| Compound | Space group | Functional | Remark | Result |
|---|---|---|---|---|
| bilayer with CdBr2 on top of PdS2 | - | HSE06 with r2SCAN's spin-orbit shift | - | theoretical bandgap of the bottom layer 2.21 eV; theoretical bandgap of the top layer 4.38 eV |
| RbLuO2(0001) grown on MoSe2(0001) | - | r2SCAN+rVV10 | - | separation work 0.368 J/m²; smallest cross-interface atomic separation 3.71 angstrom; interfacial dipole -2.94 eV |
| Ba2PCl(01-12)/rhombohedral Al2O3(0001) interface, fit 3 | - | r2SCAN+rVV10 with HSE06 band edges | - | VBM of the film relative to the substrate 3.87 eV; CBM of the film relative to the substrate -2.51 eV |
| Cs2P3(001) grown on TaON(111) | - | r2SCAN+rVV10 | - | separation work 0.355 J/m²; smallest cross-interface atomic separation 3.01 angstrom; interfacial dipole -3.04 eV |
| RbLaO2(0001) grown on MgBr2(0001) | - | r2SCAN+rVV10 | - | separation work 0.148 J/m²; smallest cross-interface atomic separation 3.73 angstrom; interfacial dipole -0.369 eV |
| P-3m1 Ag2BaS2(0001) on R-3 ZnTiO3(0001) | - | r2SCAN+rVV10 with HSE06 band edges | - | VBM of the film relative to the substrate 1.29 eV; CBM of the film relative to the substrate -1.48 eV |
| β-Al0.75Ga1.25O3/β-AlGaO3 interface grown on β-Al0.75Ga1.25O3(010) | - | a dielectric-dependent hybrid with spin–orbit coupling | - | CBM of the second layer relative to the first layer 0.334 eV; theoretical bandgap of the first layer 5.97 eV; theoretical bandgap of the second layer 6.34 eV |
| Cu2ZnSiS4(010) grown on CaMg2N2(0001) | - | r2SCAN+rVV10 | - | separation work 1.05 J/m²; smallest cross-interface atomic separation 2.04 angstrom; interfacial dipole 1.54 eV |
| HfMo on an a-HfO2 substrate | - | r2SCAN meta-GGA | a learned potential made the glass | workfunction of the detached gate metal 3.58 eV; W_sep (unrelaxed) 3.70 J/m² |
| BaAu2GeSe4 | I222 | DD-r2SCANH with spin-orbit coupling | - | Eg^dir − Eg (DD-r2SCANH) 0.00 eV |
| SrF2(111)/Bi2Se3O10(100) interface | - | r2SCAN+rVV10 with HSE06 band edges | - | VBM of the film relative to the substrate -1.14 eV; CBM of the film relative to the substrate 3.24 eV |
| Li2S(110)/InP(110) interface | - | r2SCAN+rVV10 with HSE06 band edges | - | VBM of the film relative to the substrate -1.70 eV; CBM of the film relative to the substrate 1.24 eV |